Si: the Si(001) surface with 1 Cl, 1 F and 2 H added, structure 809bd2 was studied in r2SCAN, where its energy difference ΔE with respect to the starting configuration equals -2.91 eV. Within PBEsol, HfO2: polar orthorhombic HfO2 with 1 C and 1 Zr added, and 1 Hf and 2 O removed, in charge state +2, structure a0fa73 is found to have an energy difference ΔE with respect to the starting configuration of 0.39 eV.